Computed values

## tetragonal NpLaLi$_2$F$_8$ (space group I-4)
r²SCAN+U results
computed band gap: 2.89 eV

## Cs2GaBr5 (space group I4mm)
r²SCAN+rVV10 results
computed band gap: 2.73 eV